Simulation summary

Crystal & System & Method & Remark & Result \\
\hline
amorphous InGaZnO4 (cooled at 270 K/ps) & O atom (bonded to 1 In and 2 Ga; 3.34 Å from the defect) at interstitial H (charge -1; as a hydroxyl; nearest metals Ga at 2.3 Å, Ga at 2.3 Å, Zn at 2.4 Å, Zn at 2.5 Å and In at 3.2 Å) & r²SCAN & such values missed their lab check; a learned potential made the glass; metals trap two of the electrons, and in HSE06 such forms are almost never as stable as charge +1; includes a lasting rearrangement of the glass & quadrupole coupling C_Q of ¹⁷O 5.40 MHz; field-gradient asymmetry η 0.30 \\
gaseous GaBr & name: gallium monobromide & B2GP-PLYP-D3(BJ)//ωB97X-D3(BJ) & not checked against measurements & adiabatic ionization energy 9.54 eV; vertical electron affinity 0.15 eV; adiabatic electron affinity 0.28 eV; anion vertical detachment energy 0.39 eV \\
aqueous conversion of [InCl5(H2O)]²⁻ (octahedral, singlet) to [InCl5]²⁻ (trigonal bipyramidal, singlet) & H₂O(l) used to balance the equation & r2SCAN-D4/SMD//B3LYP-D4 with no outer waters & not checked against measurements & standard Gibbs energy change at 25 °C -5.2 kJ/mol \\
a-InGaZnO (In:Ga:Zn = 4:1:1) & O atom (neighbours In at 2.06 Å (which has 6 O), In at 2.07 Å (5 O), In at 2.18 Å (6 O)), defect-free quenched configuration #1, spectral broadening 1 eV, measured ZnO peak used as the energy calibration standard & r2SCAN with a full core hole & such values missed their lab check; a learned potential made the glass & onset of the O K-edge absorption (where the cross-section reaches 0.25 Mb) 531.05 eV; centroid of the O K-edge absorption (over 528 to 548 eV) 538.29 eV; peak energy of the O K-edge absorption (1st of 3 peaks) 533.2 eV; peak energy of the O K-edge absorption (2nd of 3 peaks) 537.3 eV; peak energy of the O K-edge absorption (3rd of 3 peaks) 540.3 eV \\